AlF3 (space group Pm-3m), (110) surface by r²SCAN -> surface energy 1.0 J/m^2
antiperovskite Sr3SnO (space group Pm-3m), (211) surface by r2SCAN+rVV10 -> surface energy 0.9 J/m^2
Si2ON2 (space group Cmc21), interstitial Ag by the study of a defect (r2SCAN, against HSE06's band edges) -> E_form (mid-gap Fermi level, growth conditions favoring the defect) 2.56 eV, formation energy of the interstitial with the Fermi level at midgap, referenced to the pure element 2.56 eV
Ag1 Al1 Mg2 (1 1 2) surface (space group No. 63) by r²SCAN -> surface energy 0.9 J/m^2
YMoO3 (space group Pnma) by r²SCAN -> density 6.37 g/cc, formation energy with respect to competing phases 148 meV/atom, atomization energy per atom 6.46 eV/atom
BaB2S4 (space group Cc) by HSE -> computed smallest valence-to-conduction band separation at the same k-point 3.69 eV
N6 Sc5 Ti1 (space group No. 12), C in an interstitial position by r²SCAN -> Eb of one added C atom -4.23 eV, ΔV on adding one C atom 12.3 Å^3, ΔM_tot of the cell on adding one C atom 0.00 Bohr magnetons
B2 zirconium cobalt by r²SCAN -> density 7.54 g/cc, formation energy with respect to competing phases -128 meV/atom, atomization energy per atom 5.53 eV/atom, N(EF) 0.52 per eV per atom; vs lab value: density 7.7 g/cm³
Ce1 Ir3 (space group No. 166) by r2SCAN, from the Fermi surface -> direction-averaged plasma frequency 2.28 eV
Ga2Ti2O7 (space group P21/c), Ni on Ti's site by r2SCAN, against HSE06's band edges -> depth of the donor charge transition level from the CBM 3.58 eV
Rh2 W1 Zn1 (space group No. 123) by r²SCAN -> G-modulus 120 GPa, Young's modulus (Y) 309 GPa
Al1 Cd1 Cu1 Te3 (space group No. 20) by a calculation of effective masses (r2SCAN on HSE06's structure, without spin-orbit coupling) -> absolute VBM offset between spin channels 0.00 eV
C1 O2 Ti6 (space group No. 162), interstitial C by r²SCAN -> Eb of one added C atom 1.77 eV, ΔV on adding one C atom 3.6 Å^3, ΔM_tot of the cell on adding one C atom 0.00 Bohr magnetons
Al2 S2 Se2 Zn1 (space group No. 5) by the study of doping limits (r2SCAN+rVV10, against HSE06's band edges) -> EC − EF at the n-type doping limit 0.53 eV, p-type dopability limit above the valence band edge 0.99 eV, higher of the two doping limits, each measured into the gap from its band edge 0.99 eV
Al1 Pt1 Zn2 (space group No. 194) by r²SCAN -> density 9.48 g/cc, formation energy with respect to competing phases 37 meV/atom, atomization energy per atom 3.63 eV/atom, N(EF) 0.21 per eV per atom
Al5 Ni2 Zr1 (1 1 4) surface (space group No. 139), non-spin-polarized by r²SCAN -> surface energy 1.8 J/m^2